First-principles data

crystal  case  functional  remark  result
bare Ru(0001) surface  (cyclopentadienyl)tris(dimethylamido)hafnium adsorbed on a full inhibitor layer of isopropanol (bound by iPrOH → C3H7O* + ½ H2; 3.8 per nm²), less one molecule per cell,, 1.57 nm² of surface per supercell  transition-state theory on rev-vdW-DF2//r2SCAN+rVV10  not checked against measurements; with estimated vibrations  Arrhenius desorption activation energy of the intact molecule at 250 °C 1.18 eV; log10[k_des,mol (s⁻¹)] at 150 °C 9.8; log10[k_des,mol (s⁻¹)] at 250 °C 12.5
a-SiO2 with an OH site density of 4.1 sites/nm²  tricarbonyl(cycloheptatriene)molybdenum adsorbed on a full inhibitor layer of bis(dimethylamino)dimethylsilane (bound by SiMe2(NMe2)2 + H* → SiC4H12N* + C2H7N; 2.1 per nm²), less one molecule per cell,, 1.45 nm² of surface per supercell  transition-state theory on rev-vdW-DF2//r2SCAN+rVV10  not checked against measurements; one patch of a glass that a learned potential made; the reference layer relaxed to a lower form; the slab has a lower form; with estimated vibrations  Arrhenius desorption activation energy of the intact molecule at 250 °C 0.61 eV; log10[k_des,mol (s⁻¹)] at 150 °C 10.6; log10[k_des,mol (s⁻¹)] at 250 °C 12.0; log10[k_des,mol (s⁻¹)] at 350 °C 13.0
amorphous Al2O3 with 7.2 OH per nm²  Mo(CO)6 adsorbed on a full inhibitor layer of hexafluoroacetylacetone (enol) (bound by Hhfac + OH* → C5HO2F6* + H2O; 2.7 per nm²), 1.11 nm² cell  transition-state theory on optB88-vdW//r2SCAN+rVV10  not checked against measurements; one patch of a glass that a learned potential made; the slab has a lower form; with estimated vibrations  Arrhenius desorption activation energy of the intact molecule at 250 °C 0.57 eV; log10[k_des,mol (s⁻¹)] at 150 °C 9.6; log10[k_des,mol (s⁻¹)] at 250 °C 10.9; log10[k_des,mol (s⁻¹)] at 350 °C 11.8
amorphous Si3N4 with surface densities of 4.3 NH2 and 4.3 NH per nm²  MoO2Cl2 adsorbed on a full inhibitor layer of acetylacetone (enol) (bound by Hacac + NH2* → C5H7O2* + NH3; 3.4 per nm²), less one molecule per cell,, 1.16 nm² of surface per supercell  transition-state theory on r2SCAN+rVV10  not checked against measurements; one patch of a glass that a learned potential made; the slab has a lower form; with estimated vibrations  Arrhenius desorption activation energy of the intact molecule at 400 °C 1.02 eV; log10 of the frequency factor for molecular desorption in s⁻¹ at 400 °C 18.4; log10[k_des,mol (s⁻¹)] at 250 °C 8.6; log10[k_des,mol (s⁻¹)] at 400 °C 10.8; log10[k_des,mol (s⁻¹)] at 550 °C 12.2
bare W(110) surface  tetrakis(dimethylamido)hafnium adsorbed on a full inhibitor layer of butanoic acid (bound by nPrCOOH → C4H7O* + O* + ½ H2; 4.0 per nm²), 1.48 nm² of surface per supercell  transition-state theory on rev-vdW-DF2//r2SCAN+rVV10  not checked against measurements; with estimated vibrations  Arrhenius desorption activation energy of the intact molecule at 250 °C 0.67 eV; log10[k_des,mol (s⁻¹)] at 150 °C 11.1; log10[k_des,mol (s⁻¹)] at 250 °C 12.7
a-HfO2 with an OH site density of 6.7 sites/nm²  dichlorobis(cyclopentadienyl)hafnium adsorbed on a full inhibitor layer of aniline (bound by aniline + OH* → C6H6N* + H2O; 4.2 per nm²), 1.19 nm² of surface per supercell  transition-state theory on ωB97M-V//r2SCAN+rVV10  not checked against measurements; one patch of a glass that a learned potential made; with estimated vibrations  Arrhenius desorption activation energy of the intact molecule at 250 °C 0.75 eV; log10[k_des,mol (s⁻¹)] at 150 °C 8.7; log10[k_des,mol (s⁻¹)] at 250 °C 10.4; log10[k_des,mol (s⁻¹)] at 350 °C 11.5
bare Cu(111) surface  bis(cyclopentadienyl)dihydridomolybdenum adsorbed, 0.88 nm² of surface per supercell  transition-state theory on r2SCAN+rVV10  -  Arrhenius desorption activation energy of the intact molecule at 250 °C 1.39 eV; log10 of the frequency factor for molecular desorption in s⁻¹ at 250 °C 17.2; log10[k_des,mol (s⁻¹)] at 150 °C 0.7; log10[k_des,mol (s⁻¹)] at 250 °C 3.8; log10[k_des,mol (s⁻¹)] at 350 °C 6.0; log10[k_des,mol (s⁻¹)] at 450 °C 7.5